Simulation summary

We ran RPBE//r2SCAN+rVV10 on the reaction La(SCH3)* + 2 Cl* → La vacancy + LaCl2(SCH3)(g) at a top La atom (originally bonded to 8 Cl) on LaCl3(10-10) (1.96 nm² cell) (remark: not checked against measurements) and found that its etch product desorption energy is 2.47 eV.

We ran PBEsol ΔSCF on HSE06 geometries on a C atom (bonded to 1 C at 1.73 Å and 3 Si at 1.90 to 2.00 Å; bonded to the added C; 1.2 Å into the 4H-SiC from the interface) at C on Si's site (charge 0; 2.0 Å into the 4H-SiC from the interface) in a stack of SiO2 on 4H-SiC(1-100) (remark: atoms' shifts narrowly missed their lab check; one small model of the interface) and found that its defect-induced shift in the C 1s binding energy of the same atom is 0.56 eV, its ΔE_B^initial(C 1s) vs. the same atom without the defect is 0.72 eV and its C 1s ΔBE, final-state part (with defect minus without, same atom) is -0.16 eV.

When Ce_Sr in cubic strontium titanium trioxide in Pm-3m is calculated with DD-RSH-CAM (remark: not checked against measurements), the zero-phonon line (ZPL) for electron capture at q = +2 is 2.42 eV, the structural relaxation energy after a defect of charge +2 captures an electron is 1.36 eV, the average phonon energy ⟨ħω⟩ for electron trapping at a defect of charge +2 is 61 meV, the Huang–Rhys factor (lower bound) for electron capture in the +2 charge state is 22.4, the classical activation energy for non-radiative electron capture by a centre of charge +2 is 0.21 eV and the PL band maximum ħω_max for radiative capture of a CBM electron in charge state +2 is 1.07 eV.

When an O atom (neighbours Ga at 1.99 Å (which has 6 O), In at 2.22 Å (4 O), In at 2.23 Å (6 O), In at 2.36 Å (4 O); 2.64 Å from the defect) at interstitial H (charge -1; as H on metal; nearest metals In at 1.8 Å, In at 2.0 Å, Ga at 2.4 Å, Ga at 3.3 Å and Ga at 3.6 Å) in amorphous In-Ga oxide (In:Ga = 2:1) is calculated with HSE06 ΔSCF on r2SCAN geometries (remark: not checked against measurements; a learned potential made the glass; usually not the lowest form at this charge; without the cell's charged background, about 0.2 eV higher per unit of positive charge), the O 1s core-level binding energy shift relative to the O average in the defect-free film is -0.78 eV.

When the reaction Al(N(CH3)2)3I* → Al(N(CH3)2)3* + I* on Al/Cu-terminated θ-CuAl2(101) is calculated with RPBE//rev-vdW-DF2 (remark: this method puts whole depositions too far uphill), the reaction energy at infinite separation of the adsorbed species is -0.69 eV.

When substitutional F at the O site in a-InGaZnO with In:Ga:Zn = 1:1:4 (site: O, original coordination: 4 Zn (1.99, 2.03, 2.04, 2.09 Å)) is calculated with r²SCAN (remark: a learned potential made the glass; not checked against measurements; one site in one model), the Fermi level, counted upwards from the conduction band minimum, at which the ion takes two electrons and parts into a neutral O vacancy and a distant ion (charge +1) is 0.97 eV.

We ran r2SCAN ΔSCF on r2SCAN+rVV10 geometries on an O atom (in CrHO3; bonded to Cr; one of 2 alike) of the adsorbed product of the step O-CrO2Cl* + H2O → O-CrO2(OH)* + HCl (earlier: CrO2Cl2 binds at O-H and loses Cl as HCl) on OH-terminated α-cristobalite SiO2(101) bearing 4.9 single Si–OH groups per square nanometer (surface coverage 0.61 nm⁻²) (remark: not checked against measurements; the product may have lower forms) and found that its O 1s binding-energy shift excluding final-state relaxation, relative to O bound to Cr in gaseous CrO2Cl2 is -0.90 eV.

We ran optB88-vdW//rev-vdW-DF2 on the HCOOH* → HCO* + OH* step on acac-precovered Rh(111) (1.9 acac nm⁻²) (1.57 nm² cell, acac: acetylacetonate) (remark: the same calculation in rev-vdW-DF2 missed its lab check on clean surfaces' barriers; the clean surface's value is doubtful; the clean surface's cell may differ in width) and found that its change in apparent activation energy relative to the clean surface, both measured from the gas phase is -0.25 eV.

We ran PBEsol ΔSCF on r2SCAN geometries on the Ga_Ge–O_i center in germanium (at the measured lattice, charge -1, atom: Ge with 1 O at 1.81 Å, 1 Ga at 2.41 Å and 2 Ge at 2.42 Å, 1.8 Å from the defect) (remark: such values missed their lab check; one k-point can split like atoms by about 0.3 eV; it made Ge-O's shifts about four times too small) and found that its ΔE_B(Ge 2p) relative to the perfect crystal is -0.32 eV.

We ran r²SCAN on aluminum on the indium sublattice at the In-core 90° Shockley partial dislocation in indium monophosphide in F-43m (Burgers vector 1/6⟨112⟩, line along ⟨110⟩, glide plane (111), core structure: glide set, with the double-period reconstruction, one defect per 16.7 Å of line) (remark: this method missed its lab check in Si) and found that its E_b to the dislocation (q = 0, E_b > 0 attractive) is 0.16 eV.

When the reaction Pt(CH3)2(cod)(g) + 10 H2O(g) → Pt(s) + 10 CO(g) + 19 H2(g) (cod: 1,5-cyclooctadiene) is calculated with CCSD(T) with measured sublimation enthalpies, the reaction enthalpy at 298 K is 12.22 eV.

We ran r2SCAN with semicore states on an O atom (bonded to 3 In and 1 Ga at 1.88 to 2.29 Å) in amorphous phase of In-Ga-Zn-O with 3:1:1 cation stoichiometry (quenched, defect-free, sample ID 6) (remark: such values missed their lab check; a learned potential made the glass) and found that its ¹⁷O C_Q is -2.45 MHz.

When rutile-structured TiO2 with Ti-site co-substitution of 1 Zn and 1 W per 16-f.u. supercell (putative ground state (lowest found), stress-free, Fmm2, axes of the ideal rutile cell, a ≤ b) is calculated with DFT-LDA (remark: the same calculation in PBEsol on the r2SCAN+rVV10 structure missed its lab check), the optical dielectric constant along the a axis is 7.28, the optical dielectric constant along the b axis is 7.28 and the ε_∞ along c is 8.40.

We ran HISS on interstitial H in MgO in Fm-3m (net spin 0 μB at charge +1 and 1 μB at charge 0) (remark: one charge is never the lowest (negative U); this method missed its lab check) and found that its (0/+) thermodynamic transition level above the valence band edge is 6.30 eV and its (0/+) thermodynamic transition level below the conduction band edge is 1.51 eV.

When the reaction As(CH3)3(g) → As(CH3)2* + CH3* (dissociative adsorption; As(CH3)2 goes to the As atom and CH3 to the In atom) at two bonded surface atoms (bare In and bare As) on bare InAs(110) surface (cell cross-section 1.57 nm² parallel to the surface) is calculated with rev-vdW-DF2//r2SCAN+rVV10 (remark: r2SCAN+rVV10 missed its lab check on barriers; a lower path may exist), the forward reaction barrier from the adsorbed state is 2.22 eV, the transition state energy with respect to the isolated reactants is 1.35 eV and the backward reaction barrier is 2.02 eV.

We ran optB88-vdW//rev-vdW-DF2 on (CH3)2NNH2* dissociation to CH3N(CH2)NH2* + H* on CO/Ir(111) with 7.8 CO species/nm² (1.03 nm² of surface per periodic cell) (remark: the same calculation in rev-vdW-DF2 missed its lab check on clean surfaces' barriers; the layer rearranges into a higher form than its reference, and a lower one may exist; any barrier to entering the layer is left out) and found that its E_TS − E(gas-phase reactant) is 0.09 eV.

We ran HSE06 ΔSCF on r2SCAN+rVV10 geometries on a C atom (in C2H6InO; bonded to 2 H, C and In) of the adsorbed product of the step O-InEt2* + H2O → O-InEt(OH)* + C2H6 (earlier: InEt3 binds at O-H and loses Et as C2H6) on (0001)-oriented wurtzite-phase ZnO, surface-hydroxylated to 5.6 bridging OH groups/nm² (surface coverage 0.92 nm⁻²) (remark: not checked against measurements; the slab has an unscreened polarization field; the product may have lower forms) and found that its core-level C 1s binding-energy shift (relative to C bonded to 2 H, C and In in gaseous InEt3) is -1.48 eV.

We ran ωB97X-D3(BJ) on the reaction of PtF6 with PH3 to form Pt(PH2)F5 and HF in the gas phase and found that its internuclear separation of the reacting Pt–F bond in the first reactant is 1.82 Å, its MBO of the reacting Pt–F bond in reactant 1 is 0.93, its q_Hirshfeld(Pt) in the first reactant is 1.05 e, its length of the hydrogen–phosphorus bond that reacts in the second reactant is 1.42 Å and its second-reactant Mayer bond order for the H–P bond that undergoes reaction is 0.98.

When the reaction TiCpCl3* + H* → TiCl3* + CpH* on Si/Ti-terminated Ti5Si3(0001) is calculated with harmonic transition-state theory on RPBE//rev-vdW-DF2 (remark: the program warned about an electronic state; a much lower path may exist; DFT didn't follow the whole path), the log10 of the forward reaction rate per site in s⁻¹ at unit coverages and 200 °C is -15.8, the log10 of the forward reaction rate per site in s⁻¹ at unit coverages and 300 °C is -10.7, the log10 of the forward reaction rate per site in s⁻¹ at unit coverages and 400 °C is -7.0 and the log10 k_b (s⁻¹ per site, unit coverages) at 300 °C is -10.0.

We ran DFT-LDA on Ruddlesden-Popper Sr4Ti3O10 with 1 Pb for Sr in 2 formula units (stress-free, space group P1, the ideal Ruddlesden-Popper cell's axes a ≤ b) (remark: not checked against measurements; includes local shifts around the defects) and found that its average Ti polar off-centering along a is 0.001 Å, its mean Ti polar displacement ⟨u_b⟩ is 0.021 Å and its average polar displacement of Ti along c is 0.010 Å.

We ran r²SCAN on an O atom (bonded to 1 In and 3 Zn; 3.31 Å from the defect) at interstitial H (charge +1; as a hydroxyl; nearest metals Ga at 2.4 Å, In at 2.5 Å, Zn at 2.6 Å, Zn at 2.7 Å and In at 3.2 Å) in amorphous phase of In-Ga-Zn-O with 2:1:3 cation stoichiometry (remark: not checked against measurements; a learned potential made the glass; includes a lasting rearrangement of the glass; without the cell's charged background, about 0.2 eV higher per unit of positive charge; with the core hole its sign may differ) and found that its initial-state O 1s core-level shift (CLS) from the mean O binding energy in the defect-free film is 0.74 eV and its ΔE_B(O 1s, initial state) with respect to the same site in the defect-free cell is 0.27 eV.

When the first transition state in the aqueous cleavage of the Si-N bond of Si(OH)3-NHSiH3 (a cluster model of silicon nitride) by HF2⁻ (1 further explicit water, etchant at 1 mol/L, associative path; at this point: Si-F forms) is calculated with ωB97M-V/SMD//B3LYP-D4, the bond order (Wiberg) of the Si–N linkage to the departing fragment is 0.76, the net atomic charge of the silicon centre from intrinsic atomic orbitals is 1.87 e, the IAO charge on the leaving N is -1.20 e and the forming-bond Si–F Wiberg index is 0.21.

When gaseous Ge(OH)(dmamp) (name: (1-dimethylamino-2-methyl-2-propoxo)(hydroxo)germanium) is calculated with G0W0@ωB97X-D3(BJ)//ωB97X-D3(BJ), the binding energy of occupied level 19, counted from the highest, with levels of like energy grouped is 18.3 eV.

When Ru_In in bixbyite diindium trioxide in Ia-3 (S6-symmetric In site, charge +2, 3 unpaired electrons, free-carrier scattering excluded, 1×10²⁰ defects cm⁻³) is calculated with HSE06 (partly with r2SCAN force constants) + T-matrix and Boltzmann transport (remark: the same calculation in r2SCAN missed its lab check on dopants that give free carriers; the defect's scattering is probably a little low; leaves out scattering by the defect's spin or reorientation; the change in the bonds probably reaches beyond the atoms calculated), the mean defect-induced phonon scattering rate at 0.5 THz is 0.017 ns⁻¹, the mean defect-induced phonon scattering rate at 1 THz is 0.26 ns⁻¹, the mean defect-induced phonon scattering rate at 1.5 THz is 1.4 ns⁻¹, the mean defect-induced phonon scattering rate at 2 THz is 5.2 ns⁻¹, the mean defect-induced phonon scattering rate at 3 THz is 47 ns⁻¹ and the mean defect-induced phonon scattering rate at 4 THz is 77 ns⁻¹.